Calculated properties

CrRhO4 (No. 14); r2SCAN+U; total magnetic moment per atom: 0.17 Bohr magnetons per atom
SrGa2NpBr8 (No. 10); r2SCAN+rVV10; total magnetic moment per atom: 0.00 Bohr magnetons per atom
ZrV2Pd8 (C2/m); r²SCAN; total magnetic moment per atom: 0.00 Bohr magnetons per atom
LaCrTiO6 (No. 163); r2SCAN+U; total magnetic moment per atom: 0.11 Bohr magnetons per atom
C30H28Co2N6O10 (No. 2); r2SCAN+rVV10; total magnetic moment per atom: 0.00 Bohr magnetons per atom
ScHfZnAl (No. 99); r²SCAN; total magnetic moment per atom: 0.04 Bohr magnetons per atom
Hf2Ti3P2 (No. 12); r²SCAN; total magnetic moment per atom: 0.00 Bohr magnetons per atom
V12FeGe3 (No. 47); r²SCAN; total magnetic moment per atom: 0.04 Bohr magnetons per atom
NaPu2F7 (No. 166); r²SCAN; total magnetic moment per atom: 0.00 Bohr magnetons per atom
Rb2VCl5F (No. 107); r2SCAN+U+rVV10; total magnetic moment per atom: 0.00 Bohr magnetons per atom
FeTi3V2(PO4)6 (R3); r2SCAN+U; total magnetic moment per atom: 0.28 Bohr magnetons per atom
TlMoOI4 (No. 5); r2SCAN+U+rVV10; total magnetic moment per atom: 0.00 Bohr magnetons per atom
V2MoCr (No. 123); r²SCAN; total magnetic moment per atom: 0.00 Bohr magnetons per atom
TcH2Br6 (No. 15); r2SCAN+rVV10; total magnetic moment per atom: 0.00 Bohr magnetons per atom
CrIrSe4 (No. 14); r²SCAN; total magnetic moment per atom: 0.25 Bohr magnetons per atom
Ti2Mn (I4/mcm); r²SCAN; total magnetic moment per atom: 0.17 Bohr magnetons per atom
Rb3Ac3PuS8 (No. 166); r2SCAN+rVV10; total magnetic moment per atom: 0.27 Bohr magnetons per atom
rhombohedral chromium(III) bromide; r2SCAN+U+rVV10; total magnetic moment per atom: 0.75 Bohr magnetons per atom; vs expt.: saturation moment per atom 0.75 μB (extrapolated to 0 K)
Ba4Ag2Mn2O2(AsO3)(AsO4)3 (No. 1); r2SCAN+U; total magnetic moment per atom: 0.28 Bohr magnetons per atom
Co5Pt (P-62m); r²SCAN; total magnetic moment per atom: 1.59 Bohr magnetons per atom
YFeGe3 (No. 63); r²SCAN; total magnetic moment per atom: 0.00 Bohr magnetons per atom
CeIrH3 (Cmcm); r²SCAN; total magnetic moment per atom: 0.19 Bohr magnetons per atom
Cr2Rh3Cu (P4/mmm); r²SCAN; total magnetic moment per atom: 0.00 Bohr magnetons per atom
FeAu2InO6 (No. 15); r2SCAN+U; total magnetic moment per atom: 0.00 Bohr magnetons per atom
Sr3UPu2P6 (No. 12); r2SCAN+rVV10; total magnetic moment per atom: 0.00 Bohr magnetons per atom
LiEuBi (No. 62); r2SCAN+rVV10; total magnetic moment per atom: 2.33 Bohr magnetons per atom
Ni3Co3Te2O16 (No. 8); r2SCAN+U; total magnetic moment per atom: 0.04 Bohr magnetons per atom
CuMnGaS4 (P4122); r²SCAN; total magnetic moment per atom: 0.00 Bohr magnetons per atom
GdScZn4 (No. 191); r²SCAN; total magnetic moment per atom: 1.31 Bohr magnetons per atom
Rb2Cu3CrF12 (C2/m); r2SCAN+U; total magnetic moment per atom: 0.17 Bohr magnetons per atom
CoCu (R-3m); r²SCAN; total magnetic moment per atom: 0.00 Bohr magnetons per atom
Sn2VCl6 (No. 14); r2SCAN+U+rVV10; total magnetic moment per atom: 0.00 Bohr magnetons per atom